First-principles data

rhombohedral Al1 In1 P1 Sb1 [R3m], +1% [11-20] uniaxial strain by PBE → a-axis lattice constant 4.315 Å, c 20.96 Å, volumetric mass density 4.311 g/cc, average nearest-neighbor distance ⟨dNN⟩ 2.510 Å, shortest center-to-vertex distance in the In coordination polyhedron 2.624 Å, longest center-to-vertex distance in the In coordination polyhedron 2.859 Å
tetragonal Ge5 Si3 Sn2 [I-4m2] by PBEsol → a-axis lattice constant 4.067 Å, c 28.90 Å, volumetric mass density 4.758 g/cc, average nearest-neighbor distance ⟨dNN⟩ 2.462 Å
titanium dibromide, sheet, uniaxial strain εxx = -1.2%, x ∥ shortest lattice vector by r2SCAN → a-axis lattice constant 3.387 Å, lattice parameter b 6.212 Å, average nearest-neighbor distance ⟨dNN⟩ 2.598 Å, thickness between the outermost atoms 3.803 Å, shortest center-to-vertex distance in the Br coordination polyhedron 2.577 Å, longest center-to-vertex distance in the Br coordination polyhedron 2.856 Å
monoclinic Mn2 Na2 O19 Ti7 [C2/m] by PBE+U → a-axis lattice constant 12.26 Å, lattice parameter b 3.800 Å, c 15.69 Å, conventional unit cell angle β 105.4 degrees
monoclinic Ge2 Ni1 Pd1 [P2_1/m] by PBE → a-axis lattice constant 5.656 Å, lattice parameter b 3.522 Å, c 6.103 Å, volumetric mass density 8.478 g/cc, average nearest-neighbor distance ⟨dNN⟩ 2.422 Å, conventional unit cell angle β 90.31 degrees
rhombohedral N2 Sn1 Ti1 [R-3m] by PBE → a-axis lattice constant 3.128 Å, c 17.70 Å, volumetric mass density 6.464 g/cc, average nearest-neighbor distance ⟨dNN⟩ 2.233 Å
cubic Ag2 Cl6 Li1 Sc1 [Fm-3m] by r2SCAN → a-axis lattice constant 9.719 Å, volumetric mass density 3.475 g/cc, average nearest-neighbor distance ⟨dNN⟩ 2.622 Å, shortest center-to-vertex distance in the Sc coordination polyhedron 2.446 Å, longest center-to-vertex distance in the Sc coordination polyhedron 2.446 Å
LiNaClBr [R3m], -1.5% biaxial strain in the (0001) plane by PBE → a-axis lattice constant 3.893 Å, c 19.75 Å, volumetric mass density 2.792 g/cc, average nearest-neighbor distance ⟨dNN⟩ 2.723 Å, shortest center-to-vertex distance in the Cl coordination polyhedron 2.678 Å, longest center-to-vertex distance in the Cl coordination polyhedron 2.804 Å
cubic potassium tantalate [Pm-3m], +0.8% isotropic strain within the (111) plane by PBEsol → a-axis lattice constant 4.004 Å, volumetric mass density 6.936 g/cc, average nearest-neighbor distance ⟨dNN⟩ 2.165 Å, shortest center-to-vertex distance in the K coordination polyhedron 2.817 Å, longest center-to-vertex distance in the K coordination polyhedron 2.845 Å, strain along the (111) plane normal -0.653 %; vs experiment: unstrained KTaO3 (cubic perovskite, Pm-3m): density 7.022 g/cm³ (calculated from crystal structure); unstrained KTaO3 (perovskite, cubic, Pm-3m): a = 3.989 Å (298 K)
HfSi3C2Ge2 [P3m1] by PBE → a-axis lattice constant 3.224 Å, c 13.62 Å, volumetric mass density 5.854 g/cc, average nearest-neighbor distance ⟨dNN⟩ 2.125 Å, shortest center-to-vertex distance in the Hf coordination polyhedron 2.236 Å, longest center-to-vertex distance in the Hf coordination polyhedron 2.236 Å
orthorhombic Ge1 Si1 Ta1 Ti1 [Pmmm], -1.5% isotropic strain within the (001) plane by PBEsol → a-axis lattice constant 3.518 Å, lattice parameter b 4.537 Å, c 7.659 Å, volumetric mass density 8.953 g/cc, average nearest-neighbor distance ⟨dNN⟩ 2.581 Å, shortest center-to-vertex distance in the Si coordination polyhedron 2.569 Å
Bi2 Se1 Te2, sheet by PBEsol → a-axis lattice constant 4.264 Å, average nearest-neighbor distance ⟨dNN⟩ 3.037 Å, thickness between the outermost atoms 7.202 Å
Ge8Se3Te5 [Cm], -1.5% biaxial strain in the (001) plane by r2SCAN → a-axis lattice constant 7.571 Å, lattice parameter b 4.038 Å, c 27.14 Å, volumetric mass density 5.830 g/cc, average nearest-neighbor distance ⟨dNN⟩ 2.719 Å, shortest center-to-vertex distance in the Se coordination polyhedron 2.626 Å
orthorhombic Al9 Gd2 Ir2 Rh1 [Cmcm] by PBE+U → a-axis lattice constant 13.07 Å, lattice parameter b 7.630 Å, c 9.529 Å
sellaite (magnesium fluoride), -0.8% [110] uniaxial strain by PBE → a-axis lattice constant 4.665 Å, c 3.092 Å, volumetric mass density 3.075 g/cc, average nearest-neighbor distance ⟨dNN⟩ 2.002 Å, shortest center-to-vertex distance in the Mg coordination polyhedron 1.994 Å, longest center-to-vertex distance in the Mg coordination polyhedron 2.022 Å; vs experiment: unstrained MgF2 (sellaite, rutile type, P42/mnm): density 3.177 g/cm³ (291 K, X-ray diffraction); unstrained MgF2 (tetragonal, P42/mnm): a = 4.621 Å
tetragonal O8 Sc2 Ta1 V1 [I-4], -1.5% isotropic strain within the (001) plane by r2SCAN → a-axis lattice constant 4.861 Å, c 10.66 Å, volumetric mass density 5.932 g/cc, average nearest-neighbor distance ⟨dNN⟩ 1.857 Å, shortest center-to-vertex distance in the O coordination polyhedron 1.723 Å, longest center-to-vertex distance in the O coordination polyhedron 2.222 Å
trigonal Al2 Gd1 O6 Yb1 [P-3m1], P = 5 GPa by PBEsol → a-axis lattice constant 3.402 Å, c 11.31 Å, volumetric mass density 7.033 g/cc, average nearest-neighbor distance ⟨dNN⟩ 1.914 Å, shortest center-to-vertex distance in the Al coordination polyhedron 1.792 Å, longest center-to-vertex distance in the Al coordination polyhedron 1.964 Å
tetragonal In1 K1 O6 Ti2 [P4/mmm], P = 5 GPa by r2SCAN → a-axis lattice constant 3.865 Å, c 7.537 Å, volumetric mass density 5.099 g/cc, average nearest-neighbor distance ⟨dNN⟩ 2.054 Å, average distance from the Ti site to its 6 nearest neighbors 1.926 Å
zinc blende cadmium telluride [F-43m] by r2SCAN → a-axis lattice constant 6.558 Å, volumetric mass density 5.652 g/cc, average nearest-neighbor distance ⟨dNN⟩ 2.840 Å; vs experiment: a = 6.481 Å (zincblende, 300 K), density 5.9 g/cm³ (298 K)
hexagonal Ge1 Sn1 [P6_3mc], +2.4% [0001] uniaxial strain by PBEsol → a-axis lattice constant 4.294 Å, c 7.257 Å, volumetric mass density 5.484 g/cc, average nearest-neighbor distance ⟨dNN⟩ 2.650 Å, shortest center-to-vertex distance in the Sn coordination polyhedron 2.650 Å, longest center-to-vertex distance in the Sn coordination polyhedron 2.692 Å
Li2Ag3MnF8 [P1] by PBE+U → a-axis lattice constant 5.971 Å, lattice parameter b 6.061 Å, c 6.877 Å
Ti4Hf4CN7 [Amm2], at 10 GPa by PBEsol → a-axis lattice constant 4.331 Å, lattice parameter b 8.666 Å, c 8.668 Å, volumetric mass density 10.37 g/cc, average nearest-neighbor distance ⟨dNN⟩ 2.130 Å, shortest center-to-vertex distance in the Hf coordination polyhedron 2.139 Å
monoclinic B4 Fe2 Ni1 Pt1 [Pm], -2% isotropic strain within the (001) plane by PBEsol → a-axis lattice constant 3.893 Å, lattice parameter b 3.050 Å, c 5.616 Å, volumetric mass density 10.18 g/cc, average nearest-neighbor distance ⟨dNN⟩ 1.950 Å, shortest center-to-vertex distance in the B coordination polyhedron 1.807 Å
Zn5Ge3O8 [Cm], at 1 GPa by rev-vdW-DF2 → a-axis lattice constant 4.729 Å, lattice parameter b 4.100 Å, c 19.32 Å, volumetric mass density 6.003 g/cc, average nearest-neighbor distance ⟨dNN⟩ 1.941 Å
monoclinic antimony trisulfide [C2/m], -1.5% [100] uniaxial strain by PBE+D3(BJ) → a-axis lattice constant 13.80 Å, lattice parameter b 3.805 Å, c 9.082 Å, volumetric mass density 4.757 g/cc, average nearest-neighbor distance ⟨dNN⟩ 2.513 Å, shortest center-to-vertex distance in the S coordination polyhedron 2.487 Å; vs experiment: unstrained Sb2S3 (stibnite, Pnma): density 4.63 g/cm³ (specific gravity of mineral)
tetragonal Fe3 K5 O6 [I-42d] by PBE+U → a-axis lattice constant 8.605 Å, c 14.23 Å
Hf2SnSiO8 [Cmm2], +1.5% biaxial strain in the (010) plane by PBE → a-axis lattice constant 6.715 Å, lattice parameter b 6.617 Å, c 6.312 Å, volumetric mass density 7.481 g/cc, average nearest-neighbor distance ⟨dNN⟩ 1.941 Å, shortest center-to-vertex distance in the O coordination polyhedron 1.847 Å
germanium monoxide, sheet by PBE (remark: doubtful) → a-axis lattice constant 4.454 Å
hexagonal Be1 P2 S1 Sc2 [P-6m2], P = 3 GPa by r2SCAN → a-axis lattice constant 3.794 Å, c 9.857 Å, volumetric mass density 2.607 g/cc, average nearest-neighbor distance ⟨dNN⟩ 2.285 Å, shortest center-to-vertex distance in the Sc coordination polyhedron 2.533 Å, longest center-to-vertex distance in the Sc coordination polyhedron 2.772 Å
ScAgC2 [P4/nmm], at 6 GPa by PBE → a-axis lattice constant 3.564 Å, c 7.818 Å, volumetric mass density 5.913 g/cc, average nearest-neighbor distance ⟨dNN⟩ 1.794 Å, shortest center-to-vertex distance in the Ag coordination polyhedron 2.385 Å, longest center-to-vertex distance in the Ag coordination polyhedron 2.520 Å
trigonal titanium disulfide [P-3m1] by PBE+D3(BJ) → a-axis lattice constant 3.356 Å, c 5.513 Å, volumetric mass density 3.458 g/cc, average nearest-neighbor distance ⟨dNN⟩ 2.408 Å, shortest center-to-vertex distance in the S coordination polyhedron 2.408 Å, longest center-to-vertex distance in the S coordination polyhedron 2.408 Å; vs experiment: a = 3.41, c = 5.702 Å (298 K, powder X-ray diffraction), density 3.22 g/cm³ (approximate)
tetragonal C4 Ge1 Si5 [I-4], -1% isotropic strain within the (001) plane by PBE → a-axis lattice constant 7.199 Å, c 4.655 Å, volumetric mass density 3.594 g/cc, average nearest-neighbor distance ⟨dNN⟩ 1.951 Å, shortest center-to-vertex distance in the Ge coordination polyhedron 2.263 Å, longest center-to-vertex distance in the Ge coordination polyhedron 2.263 Å